DFT results

| Formula | System | Method | Remark | Result |
|---|---|---|---|---|
| amorphous HfO2 with 6.7 OH per nm² | reaction O-H* + Hf(MeCp)2Me2 → O-Hf(MeCp)Me2* + MeCpH (Hf(MeCp)2Me2 = dimethylbis(methylcyclopentadienyl)hafnium) at a full inhibitor layer of acetylacetone (enol) (bound by Hacac + OH* → C5H7O2* + H2O; 3.3 per nm²), less one molecule per cell,, 1.19 nm² cell, gas at 10 Pa | transition-state theory on optB88-vdW//r²SCAN+rVV10 | not checked against measurements; from a constrained structure, not a true saddle; one patch of a glass that a learned potential made; the final products' energy is unknown; with estimated vibrations | log₁₀ of the net reaction rate per surface site (s⁻¹) at 150 °C, side reactions ignored -38.2; log₁₀ of the net reaction rate per surface site (s⁻¹) at 250 °C, side reactions ignored -31.4; log₁₀ of the net reaction rate per surface site (s⁻¹) at 350 °C, side reactions ignored -26.8 |
| TiN(111) surface with 1 ML of NH at the lattice positions of the next N layer | MoF6 adsorbed, simulation cell cross-section 0.93 nm² | RPBE//r²SCAN+rVV10 | not checked against measurements; crowded by its periodic images; the adsorbed molecule is an ion | molecular E_ads, negative for exothermic adsorption -1.12 eV |